DFT results

Within r²SCAN+rVV10, the KTaTe3W2 (100) surface in P2_1/m, no. 11 is found to have a work function φ of 4.1 eV.
Within r2SCAN, the NiS3Y4 (10-1) surface in P2/c, no. 13 (non-spin-polarized) is found to have a work function φ of 2.9 eV.
Within r2SCAN, the (111) surface of Li2PdAl in P42/mmc is found to have a work function φ of 3.4 eV.
Within r2SCAN, the (01-11) surface of Ti2W in P-3m1 is found to have a work function φ of 4.5 eV.
Within r2SCAN, the SiW (101) surface in P4/nmm, no. 129 is found to have a work function φ of 4.8 eV.
Within r2SCAN, the HfRh2Sn (101) surface in I4/mmm, no. 139 is found to have a work function φ of 4.8 eV.
Within r2SCAN, the NbNiSi (013) surface in Pnma, no. 62 (non-spin-polarized) is found to have a work function φ of 4.4 eV.
Within r²SCAN+rVV10, the CsHf3Te3 (11-20) surface in P6_3/m, no. 176 is found to have a work function φ of 3.5 eV.
Within r2SCAN, the Au3Y (001) surface in Pmmn, no. 59 is found to have a work function φ of 4.3 eV.
Within r2SCAN, the Hf2PbRu (001) surface in P4/nmm, no. 129 is found to have a work function φ of 4.6 eV.
Within PBEsol, the Mg2Sn5Te8 (10-10) surface in P-3m1, no. 164 is found to have a work function φ of 4.8 eV.
Within r2SCAN, the Hf5Sn3 (10-12) surface in P6_3/mcm, no. 193 is found to have a work function φ of 4.1 eV.
Within r2SCAN, the CSi3Zr5 (11-22) surface in P6_3/mcm, no. 193 is found to have a work function φ of 3.5 eV.
Within r2SCAN, the C2Sc2W (10-1) surface in C2/c, no. 15 is found to have a work function φ of 3.5 eV.
the AcAs2Pd2 (103) surface in I4/mmm, no. 139 was studied in r2SCAN, where its work function φ equals 3.9 eV.
Within r2SCAN, the Hf2TiW3 (11-20) surface in P6_3/mmc, no. 194 is found to have a work function φ of 3.8 eV.
Within r2SCAN, the Cu2P3Ti2 (01-15) surface in R-3m, no. 166 is found to have a work function φ of 4.5 eV.
the As2Ca2CuPt (11-23) surface in P-6m2, no. 187 was studied in r2SCAN, where its work function φ equals 3.8 eV.
the Ba4Ir9Rh14Tb8 (001) surface in P2/m, no. 10 was studied in r2SCAN, where its work function φ equals 2.0 eV.
Within r2SCAN, the BrC6S2Sc6Ta3 (0001) surface in P6_3/mmc, no. 194 is found to have a work function φ of 3.8 eV.
Within r2SCAN, the IrRuSn8 (010) surface in C222, no. 21 is found to have a work function φ of 4.5 eV.
the Cu2GaPd5 (312) surface in P4/mmm, no. 123 was studied in r2SCAN, where its work function φ equals 4.7 eV.
Within r2SCAN, the Fe2Ga (11-21) surface in P6_222, no. 180 is found to have a work function φ of 4.6 eV.
Within r2SCAN, the LiOs5Ta4 (31-2) surface in C2/m, no. 12 is found to have a work function φ of 4.8 eV.
Within r2SCAN, the CrS4Ta5 (010) surface in Aem2, no. 39 is found to have a work function φ of 5.0 eV.
the S28Ti15 (0001) surface in P321, no. 150 was studied in r²SCAN+rVV10, where its work function φ equals 5.7 eV.
the FeB-type PtY (101) surface was studied in PBEsol, where its work function φ equals 2.8 eV.
the AsHf4N4Te (0001) surface in P6_3/mmc, no. 194 was studied in r2SCAN, where its work function φ equals 5.4 eV.
The (013) surface of Mn3ZnB4 in Pmmm was studied in PBEsol, where its work function φ equals 5.0 eV.
Within r2SCAN, the N4Ti5 (001) surface in I4/m, no. 87 is found to have a work function φ of 2.9 eV.
the CoNi3 (02-21) surface in R-3m, no. 166 was studied in r2SCAN, where its work function φ equals 4.8 eV.
Within r2SCAN, the (0001) surface of Zr2BN in P63/mmc is found to have a work function φ of 4.6 eV.